Relaxed structures from a DFT study of an O vacancy near the interface of amorphous Al2O3 on β-Ga2O3(-201)

They can include metastable forms and reference structures, such as a clean host or a free molecule. Learned potentials proposed many of the starting structures, and made any amorphous part.

A periodic cell (Al96Ga120O323, charge +2), relaxed in HSE06:
539
Lattice="10.9108 10.5813 0 -10.2616 10.5813 0 0 0 25.3893" pbc="T T T"
Al 0.463 9.933 0.028
Al 0.783 20.517 0.03
Ga -4.617 8.686 0.124
Ga 5.968 8.686 0.112
Ga 3.67 6.661 0.211
Ga 3.998 17.241 0.221
Ga -0.713 2.254 0.354
Ga 1.683 4.235 0.441
Ga -2.426 10.728 0.43
Ga 8.159 10.726 0.424
Ga -0.386 12.835 0.355
Ga 2.009 14.818 0.437
O 3.371 4.857 0.812
O -5.142 6.947 0.778
O 5.442 6.947 0.767
O 3.696 15.437 0.814
O -2.98 9.079 1.03
O 7.604 9.077 1.022
O 0.984 2.668 1.08
O 0.394 5.515 1.071
O -5.822 9.952 1.111
O 4.76 9.955 1.097
O 1.31 13.252 1.078
O 0.72 16.095 1.073
O -2.198 6.135 1.169
O 9.917 11.047 1.176
O -0.668 11.05 1.177
O -6.376 12.489 1.241
O 4.205 12.49 1.234
O -4.052 14.595 1.157
O 6.53 14.595 1.153
O -1.871 16.712 1.17
O 2.61 7.692 1.287
O -0.101 8.495 1.318
O -8.739 10.426 1.323
O 1.844 10.428 1.317
O -3.608 12.014 1.266
O 6.974 12.015 1.255
O 2.938 18.271 1.298
O 0.226 19.073 1.32
O -1.765 3.385 1.422
O -1.441 13.964 1.422
Ga -4.132 5.891 2.013
Ga -3.808 16.472 2.001
Ga -5.921 14.344 2.072
Ga 4.663 14.345 2.076
Ga 1.036 7.193 2.242
Ga -1.897 8.03 2.188
Ga -7.371 9.277 2.165
Ga 3.214 9.28 2.154
Ga -8.187 12.183 2.23
Ga 2.4 12.186 2.228
Ga 1.364 17.77 2.25
Ga -1.572 18.61 2.181
Ga -5.19 11.375 2.415
Ga 5.392 11.379 2.406
Ga -1.209 4.95 2.477
Ga -2.988 13.482 2.479
Ga 7.593 13.485 2.47
Ga -0.88 15.526 2.481
Ga 0.256 10.114 2.627
Ga 0.583 20.69 2.629
O 4.938 5.315 3.105
O 7.116 7.365 3.137
O 5.261 15.897 3.113
O 2.762 3.217 3.15
O -3.47 7.369 3.152
O 3.086 13.797 3.154
O -0.694 6.721 3.263
O -6.942 10.971 3.302
O 3.641 10.972 3.293
O -4.751 13.106 3.335
O 5.831 13.109 3.328
O -0.364 17.294 3.266
O -2.922 4.641 3.358
O 2.071 6.037 3.426
O -6.298 8.193 3.431
O 4.288 8.194 3.412
O 1.483 8.837 3.409
O 9.253 9.454 3.447
O -2.589 15.213 3.366
O 2.399 16.616 3.438
O 1.812 19.415 3.416
O 0.621 1.081 3.48
O -1.331 9.457 3.456
O -4.131 10.263 3.524
O 6.454 10.261 3.504
O 0.947 11.663 3.485
O -0.068 3.936 3.575
O -1.939 12.353 3.616
O 8.644 12.353 3.601
O 0.261 14.513 3.583
Ga 3.787 6.5 3.931
Ga -4.598 8.542 4.016
Ga 5.989 8.54 3.997
Ga 4.112 17.08 3.952
Ga -0.582 2.268 4.138
Ga 1.658 4.362 4.051
Ga 8.116 10.688 4.147
Ga 1.987 14.94 4.066
Ga -2.467 10.689 4.165
Ga -0.252 12.848 4.155
Ga -0.824 6.888 5.131
Ga 3.532 11.104 5.146
Ga -0.486 17.454 5.134
Ga -3.017 4.769 5.203
Ga 1.39 8.96 5.244
Ga -7.052 11.102 5.155
Ga -4.864 13.224 5.187
Ga 5.717 13.228 5.184
Ga -2.683 15.341 5.21
Ga 1.725 19.532 5.252
O -1.317 5.216 5.731
O 0.855 7.288 5.745
O 3.075 9.438 5.747
O -5.357 11.545 5.735
O 5.229 11.543 5.715
O -0.984 15.785 5.744
O 3.684 6.603 5.845
O -7.505 9.439 5.766
O -3.178 13.663 5.776
O 7.406 13.668 5.755
O 1.189 17.861 5.755
O 1.509 4.489 5.921
O -4.706 8.714 5.911
O 5.883 8.707 5.885
O 4.57 14.42 5.947
O 1.836 15.068 5.937
O -3.828 16.543 5.941
O 4.012 17.189 5.868
O -0.706 2.389 5.991
O -4.155 5.96 5.965
O -1.96 8.056 5.974
O 0.223 10.164 6.008
O -2.565 10.841 6.014
O 8.026 10.836 5.992
O -8.188 12.292 5.965
O 2.405 12.291 5.975
O -0.38 12.966 6.012
O -6.011 14.413 5.955
O -1.625 18.626 5.963
O 0.554 20.739 5.997
Ga 2.682 3.258 6.949
Ga 4.87 5.395 6.916
Ga 1.918 6.231 6.932
Ga 7.073 7.487 6.946
Ga -6.468 8.355 6.945
Ga 4.122 8.352 6.913
Ga 5.19 15.965 6.936
Ga 0.515 1.136 6.976
Ga -0.287 4.143 6.971
Ga -3.52 7.491 6.962
Ga -1.34 9.593 6.995
Ga 9.248 9.588 6.98
Ga -4.317 10.485 6.982
Ga 6.275 10.482 6.96
Ga 0.844 11.72 6.987
Ga -2.14 12.608 7.032
Ga 8.444 12.608 7.005
Ga 3.022 13.836 6.962
Ga 0.042 14.722 6.993
Ga 2.244 16.814 6.957
O 2.552 7.773 7.934
O 0.923 2.908 7.983
O -1.842 3.575 8.007
O 3.121 5.03 7.973
O 0.368 5.659 7.994
O -5.29 7.136 7.985
O 5.297 7.133 7.956
O -3.113 9.243 8.019
O 7.477 9.228 7.988
O -5.849 9.899 8.004
O 4.735 9.889 7.96
O -0.942 11.36 8.037
O 9.654 11.362 8.004
O -3.71 12.034 8.034
O 6.883 12.029 7.997
O 1.26 13.489 7.995
O -1.514 14.147 8.044
O 3.45 15.615 7.985
O 0.69 16.237 8.016
O 2.872 18.367 7.963
O -2.491 6.434 8.236
O -0.307 8.53 8.24
O 1.884 10.647 8.218
O -8.709 10.656 8.229
O -6.554 12.783 8.201
O 4.061 12.783 8.21
O -4.35 14.937 8.206
O 6.224 14.911 8.222
O -2.166 17.005 8.229
O 0.023 19.111 8.231
Ga 1.409 8.952 8.731
Ga 3.59 11.089 8.724
Ga -4.876 13.269 8.708
Ga -2.997 4.761 8.783
Ga -0.786 6.843 8.773
Ga -7.014 11.096 8.757
Ga 5.745 13.23 8.776
Ga -2.665 15.345 8.821
Ga -0.47 17.435 8.777
Ga 1.722 19.548 8.763
Ga 0.794 3.051 9.833
Ga 2.995 5.164 9.831
Ga -5.384 7.262 9.842
Ga 5.205 7.259 9.812
Ga 7.383 9.351 9.846
Ga 1.151 13.63 9.846
Ga 3.334 15.751 9.847
Ga -3.183 9.355 9.873
Ga -1.02 11.468 9.895
Ga 9.55 11.483 9.855
O 0.332 1.366 10.408
O 2.489 3.489 10.39
O 4.682 5.607 10.42
O -3.698 7.692 10.442
O 6.888 7.674 10.422
O 9.067 9.803 10.418
O 0.676 11.939 10.383
O 2.844 14.074 10.403
O 5.018 16.186 10.446
O -1.512 9.8 10.467
O -0.352 4.237 10.641
O 4.05 8.435 10.611
O 1.305 9.066 10.596
O 6.227 10.561 10.611
O -7.074 11.233 10.629
O 3.49 11.217 10.594
O 8.394 12.68 10.64
O -4.987 13.401 10.59
O 5.648 13.353 10.648
O 2.18 16.943 10.65
O 1.619 19.686 10.631
O -3.092 4.886 10.663
O 1.853 6.334 10.679
O -0.891 6.982 10.654
O -6.509 8.454 10.67
O -0.007 14.764 10.714
O -2.765 15.424 10.698
O -0.577 17.555 10.655
O -4.255 10.557 10.789
O -2.171 12.601 10.788
Ga 1.762 10.857 11.525
Ga -1.897 3.637 11.649
Ga 2.508 7.865 11.639
Ga -0.42 8.708 11.62
Ga 4.687 9.978 11.605
Ga -8.886 10.867 11.622
Ga 6.833 12.099 11.638
Ga -3.859 12.248 11.551
Ga -6.748 13.022 11.634
Ga 3.899 13.006 11.641
Ga 2.8 18.475 11.645
Ga 0.288 5.754 11.689
Ga -2.66 6.592 11.652
Ga -5.9 9.999 11.667
Ga 6.052 15.11 11.697
Ga -4.552 15.155 11.686
Ga 0.606 16.369 11.658
Ga -2.345 17.195 11.701
Ga -0.161 19.324 11.673
Ga -1.534 14.175 11.758
O 0.203 10.256 12.546
O -1.997 8.176 12.643
O 2.912 9.612 12.621
O -8.25 12.398 12.634
O 2.331 12.429 12.592
O -6.114 14.55 12.637
O 0.467 20.88 12.623
O -4.235 6.086 12.701
O -7.673 9.632 12.671
O -5.466 11.772 12.706
O 5.074 11.757 12.698
O -3.316 13.819 12.742
O 7.275 13.885 12.73
O 4.481 14.556 12.66
O -3.918 16.647 12.706
O -1.72 18.744 12.66
O -0.854 2.585 12.844
O -1.455 5.429 12.762
O 0.689 7.542 12.803
O 5.7 8.921 12.846
O 7.865 11.024 12.84
O -1.126 15.964 12.779
O 1.017 18.14 12.78
O 1.316 4.679 12.866
O -4.842 8.901 12.903
O -0.435 13.063 12.942
O 1.674 15.358 12.851
O 3.479 6.857 12.963
O 3.782 17.454 12.956
Ga 1.233 13.702 13.345
Ga 0.839 3 13.398
Ga 7.39 9.348 13.417
Ga 9.56 11.485 13.351
Ga 2.986 5.156 13.454
Ga -5.445 7.247 13.456
Ga 5.183 7.279 13.462
Ga 3.346 15.754 13.466
Ga -3.2 8.929 13.651
Ga -0.125 11.447 13.809
Al -7.802 9.742 14.441
Al 2.779 9.762 14.372
Al -5.593 11.783 14.516
Al 4.991 11.799 14.501
Al 7.217 13.956 14.527
Al -1.443 5.495 14.576
Al 0.534 7.668 14.624
Al -3.344 13.927 14.55
Al -1.112 16.093 14.596
Al 0.883 18.241 14.598
O -6.138 10.147 14.934
O 4.402 10.179 14.935
O 1.558 10.978 14.879
O -3.927 12.27 14.919
O 6.615 12.343 14.986
O -2.045 3.896 15.066
O 0.172 5.994 15.119
O -8.964 10.843 15.143
O -1.694 14.468 15.058
O 0.521 16.571 15.117
O 0.748 2.928 15.225
O 2.106 8.335 15.167
O -1.222 11.457 15.232
O 9.412 11.572 15.184
O 1.048 13.515 15.193
O -4.571 15.075 15.21
O 5.991 15.11 15.199
O 2.482 18.833 15.167
O 2.889 5.05 15.261
O -2.599 6.712 15.269
O -5.227 7.38 15.307
O 5.344 7.366 15.309
O -3.312 9.493 15.325
O 7.26 9.492 15.255
O 3.845 12.912 15.329
O 3.219 15.641 15.268
O -2.245 17.258 15.316
O -6.72 12.885 15.363
O -0.282 19.348 15.402
O -0.66 8.745 15.488
Al -4.164 6.044 15.91
Al -3.821 16.639 15.908
Al -8.411 12.301 16.019
Al 2.178 12.329 15.956
Al 7.622 11.263 16.113
Al -6.201 14.481 16.107
Al 4.385 14.481 16.109
Al -0.948 2.739 16.209
Al 5.563 9.049 16.167
Al -5.072 9.056 16.205
Al 10.488 10.368 16.18
Al -3.007 11.294 16.169
Al -0.632 13.393 16.246
Al 1.357 5.159 16.447
Al 8.453 8.304 16.437
Al -0.326 10.317 16.439
Al -2.167 8.19 16.483
Al 1.697 15.771 16.456
Al 2.308 8.348 16.976
O -4.655 10.731 17.048
O 5.947 10.712 17.032
O -2.338 12.908 16.989
O 8.283 12.858 17.031
Al 2.639 18.916 16.977
O 0.097 1.389 17.121
O 0.395 11.968 17.108
O -0.11 4.18 17.186
O 3.929 9.054 17.247
O 8.707 10.218 17.238
O 0.231 14.773 17.194
O 1.472 6.813 17.327
O 6.746 8.093 17.343
O -6.654 9.062 17.263
O -1.941 10.258 17.341
O 2.65 4.193 17.427
O -3.642 5.252 17.379
O -3.855 8.087 17.367
O 1.021 9.53 17.439
O 2.979 14.767 17.425
O -3.346 15.843 17.396
O 1.82 17.382 17.351
O 2.911 11.611 17.467
O 1.349 20.065 17.452
O -7.676 11.629 17.557
O -1.301 7.153 17.734
O -5.179 14.107 17.669
O 5.415 14.114 17.663
O -0.959 17.778 17.709
Al -6.195 10.739 17.932
Al 4.406 10.72 17.891
Al -3.307 14.01 18.081
Al 7.292 13.966 18.08
Al -9.21 11.029 18.3
Al 1.411 11.074 18.284
Al -2.394 5.907 18.406
Al -2.066 16.536 18.364
Al 3.799 4.122 18.733
Al 0.329 7.371 18.732
Al 4.131 14.706 18.732
Al 0.641 18 18.708
Al 8.109 11.098 18.834
Al -0.377 4.079 18.918
Al -2.53 11.099 18.935
Al -0.05 14.698 18.931
O -2.133 4.223 18.983
O -1.803 14.837 18.958
Al 6.615 8.265 19.119
O 6.936 12.479 19.146
Al -3.982 8.245 19.153
O -3.653 12.5 19.155
O 0.102 5.718 19.571
O 2.088 7.897 19.603
O 4.662 11.025 19.638
O 0.428 16.329 19.567
O 2.413 18.486 19.623
O 4.156 5.563 19.667
O -3.126 6.78 19.746
O -5.687 8.338 19.718
O 4.907 8.342 19.7
O 7.534 9.623 19.714
O -5.899 11.022 19.672
O 4.482 16.148 19.669
O -2.793 17.382 19.726
O -3.07 9.601 19.764
O 0.778 13.446 19.846
O 0.459 2.855 19.856
O -0.293 8.577 19.914
O 1.475 10.765 19.941
O -1.143 11.256 19.929
O 9.459 11.261 19.895
O 0.03 19.165 19.927
O -9.105 10.75 19.962
O -6.79 13.515 19.997
O 3.788 13.514 19.986
Al 3.597 7.179 20.12
Al 3.91 17.756 20.135
Al 5.527 12.642 20.268
Al -5.065 12.655 20.288
Al 1.927 3.054 20.827
Al 1.224 9.107 20.837
Al -6.186 9.711 20.807
Al 4.406 9.716 20.784
Al 2.248 13.648 20.822
Al -0.07 1.262 20.918
Al -1.526 9.577 20.906
Al 9.049 9.596 20.881
Al 0.254 11.85 20.923
Al 1.543 19.682 20.855
O -4.466 14.297 20.966
O 6.115 14.292 20.957
Al 5.013 5.296 21.346
Al 0.309 5.792 21.326
Al 5.338 15.873 21.347
Al 0.633 16.399 21.319
Al -2.614 6.478 21.427
Al -2.288 17.07 21.404
O 1.652 4.64 21.674
O 2.903 9.419 21.746
O 1.972 15.235 21.668
O -1.364 5.217 21.845
O -6.507 6.854 21.809
O 4.081 6.861 21.797
O -7.683 9.417 21.77
O -1.037 15.807 21.837
O -1.939 8.011 21.937
O 0.015 10.223 21.922
O -1.621 18.602 21.926
O 0.328 20.811 21.924
O 1.559 1.813 21.961
O 0.894 7.3 21.996
O -4.853 12.049 21.972
O 5.716 12.042 21.956
O 1.876 12.402 21.952
O 1.221 17.898 22.006
O -4.197 6.229 22.092
O 6.393 6.235 22.076
O -5.056 9.313 22.09
O 5.53 9.316 22.072
O -1.1 2.196 22.244
O -0.778 12.78 22.247
O -2.444 10.523 22.342
O 8.136 10.534 22.328
Al 6.474 10.64 22.746
O 4.277 4.399 22.763
Al -5.116 7.64 22.836
Al 5.473 7.644 22.822
Al -4.108 10.639 22.758
Al -4.662 13.71 22.767
Al 5.915 13.7 22.755
O 4.594 14.971 22.755
Al -1.712 3.714 22.913
Al -1.382 14.307 22.91
Al 2.638 4.749 23.174
Al -1.006 11.221 23.232
Al 9.578 11.218 23.225
Al 2.959 15.336 23.169
O -3.412 3.679 23.484
Al 3.094 9.403 23.544
O -3.079 14.268 23.492
Al -7.491 9.403 23.563
Al 1.726 1.712 23.685
Al 0.97 7.363 23.73
Al -1.966 8.291 23.686
Al 2.049 12.297 23.678
Al 1.294 17.947 23.739
Al -1.643 18.873 23.674
O -3.676 7.967 23.99
O 6.908 7.968 23.98
O -7.217 11.106 24.104
O 3.365 11.105 24.09
O 2.368 13.985 24.146
O 2.046 3.401 24.152
O 2.187 6.127 24.21
O -0.728 7.035 24.243
O -6.33 8.151 24.191
O 4.256 8.155 24.176
O 2.509 16.707 24.215
O -0.406 17.618 24.242
O 1.52 8.944 24.255
O 1.845 19.526 24.268
O 0.23 1.02 24.364
O -0.854 4.143 24.415
O -1.171 9.721 24.411
O 9.41 9.722 24.407
O 0.555 11.602 24.361
O -4.998 12.989 24.407
O 5.581 12.983 24.397
O -0.524 14.727 24.415
O -4.403 10.491 24.506
O 6.179 10.49 24.495
O -2.005 12.246 24.685
O 8.581 12.248 24.683
Al -5.781 11.546 25.148
Al 4.799 11.54 25.141
Al -3.45 13.447 25.148
Al 7.125 13.442 25.142
Al -1.009 5.653 25.302
Al -0.682 16.236 25.303
